Computed values

Within rev-vdW-DF2//r2SCAN+rVV10, the removal of one surface atom as GaBr(g) on initially bare GaAs(110), after adsorbing 6.7 HBr per nm² (1.35 nm² cell) (remark: not checked against measurements; a rebuilt layer, which a real surface needn't reach; an upper bound) is found to have a removal energy (at the easiest site found, with any ligands taken from the surface) of 1.64 eV.
Within r2SCAN+rVV10, the removal of one surface atom as CH4(g) on 4H-SiC(000$\bar{1}$) terminated by one H per top-layer C atom, after adsorption of 8.1 H nm⁻² (surface area of 0.98 nm² per cell) (remark: not checked against measurements; a rebuilt layer, which a real surface needn't reach; an upper bound; on the hexagonally stacked one of this polytype's two terraces) is found to have a removal energy (at the easiest site found, with any ligands taken from the surface) of 1.10 eV.
Within r2SCAN+rVV10, the removal of one surface atom as SiCl4(g) on rearranged form of amorphous SiO2 with free OH, after adsorbing 4.1 HCl per nm² (1.45 nm² cell) (remark: not checked against measurements; a rebuilt layer, which a real surface needn't reach; an upper bound; one patch of a glass that a learned potential made) is found to have a removal energy (at the easiest site found, with any ligands taken from the surface) of 1.38 eV.
The removal of one surface atom as NbH(g) on NbN (100) surface, bare before adsorption, with 15.5 × 10¹⁴ H atoms/cm² adsorbed (surface area of 0.78 nm² per cell) was studied in rev-vdW-DF2//r2SCAN+rVV10 (remark: not checked against measurements; a rebuilt layer, which a real surface needn't reach; an upper bound), where its removal energy (at the easiest site found, with any ligands taken from the surface) equals 9.00 eV.
Within r2SCAN+rVV10, the removal of one surface atom as SnF4(g) on initially bare rutile SnO2(110), after replacing 2.3 O per nm² by 2 F each (1.29 nm² cell) (remark: not checked against measurements; an upper bound; sensitive to the slab's thickness) is found to have a removal energy (at the easiest site found, with any ligands taken from the surface) of 7.01 eV.
The removal of one surface atom as NH3(g) on β-Si$_{3}$N$_{4}$(0001) with 6.0 OH and 6.0 NH per nm², after adsorbing 0.7 HF per nm² (surface area of 1.50 nm² per cell) was studied in r2SCAN+rVV10 (remark: not checked against measurements; an upper bound; the starting surface has a lower form), where its removal energy (at the easiest site found, with any ligands taken from the surface) equals 4.93 eV.